Computed values

GGA-PBEsol gives an atomic B adsorbate on the (0001)-oriented surface of Ru in P63/mmc (unreconstructed, with the A step (close-packed, with a square microfacet), on the vicinal (01-19) surface with terraces 10.5 Å wide on average, between A and B steps in turn, one B per 8.1 Å of step, with B in the terrace's middle, in an fcc hollow, bonded to 3 Ru of the terrace) (remark: not checked against measurements; on a coarse k-mesh; may be a saddle) a site energy referenced to the most favourable position at the centre of the terrace of 0.51 eV.